L21 Cu₂TiAl; r²SCAN; colour CIELAB (L*) 68; colour CIELAB (a*) 6; colour CIELAB (b*) 4; colour CIELAB (C*) 7
V4Rh4Ir5 [I4/m]; r²SCAN; colour CIELAB (L*) 86; colour CIELAB (a*) -1; colour CIELAB (b*) 0.00; colour CIELAB (C*) 1
tetragonal SrCuSn₆ [P4/mmm]; r²SCAN; colour CIELAB (L*) 87; colour CIELAB (a*) 0.00; colour CIELAB (b*) 2; colour CIELAB (C*) 2
monoclinic La₂IrAgAl [P2₁/m]; r²SCAN; colour CIELAB (L*) 77; colour CIELAB (a*) -1; colour CIELAB (b*) 4; colour CIELAB (C*) 4
RuPdGa2 [P4/mmm]; r²SCAN; colour CIELAB (L*) 73; colour CIELAB (a*) 4; colour CIELAB (b*) 2; colour CIELAB (C*) 4
hexagonal PrPdAl [P-62m]; r²SCAN; colour CIELAB (L*) 77; colour CIELAB (a*) -2; colour CIELAB (b*) 4; colour CIELAB (C*) 5
orthorhombic Sc₆Ru₅Rh [Immm]; r²SCAN; colour CIELAB (L*) 69; colour CIELAB (a*) -6; colour CIELAB (b*) 0.00; colour CIELAB (C*) 6
cubic LaYZnAl [F-43m]; r²SCAN; colour CIELAB (L*) 80; colour CIELAB (a*) 1; colour CIELAB (b*) -4; colour CIELAB (C*) 4
tetragonal Sc₅Pd₂As [I4/mcm]; r²SCAN; colour CIELAB (L*) 72; colour CIELAB (a*) 7; colour CIELAB (b*) 10; colour CIELAB (C*) 12
Y2Ni5Zn5 [Pmmm]; r²SCAN; colour CIELAB (L*) 78; colour CIELAB (a*) 4; colour CIELAB (b*) 5; colour CIELAB (C*) 6
MgCu5 [C2/m]; r²SCAN; colour CIELAB (L*) 87; colour CIELAB (a*) 4; colour CIELAB (b*) 16; colour CIELAB (C*) 17
orthorhombic Rh₂PtZn₈ [Immm]; r²SCAN; colour CIELAB (L*) 80; colour CIELAB (a*) -2; colour CIELAB (b*) 6; colour CIELAB (C*) 6
tetragonal Sr₂MgAg₃Ga₄ [P-4m2]; r²SCAN; colour CIELAB (L*) 88; colour CIELAB (a*) -6; colour CIELAB (b*) 22; colour CIELAB (C*) 23
La2InGa3 [Fmmm]; r²SCAN; colour CIELAB (L*) 72; colour CIELAB (a*) 2; colour CIELAB (b*) -4; colour CIELAB (C*) 4
orthorhombic Y₃Ir [Pnma]; r²SCAN; colour CIELAB (L*) 74; colour CIELAB (a*) 3; colour CIELAB (b*) 3; colour CIELAB (C*) 4
tetragonal Ca₂InBiN [P4/mmm]; r²SCAN; colour CIELAB (L*) 77; colour CIELAB (a*) 0.00; colour CIELAB (b*) -3; colour CIELAB (C*) 3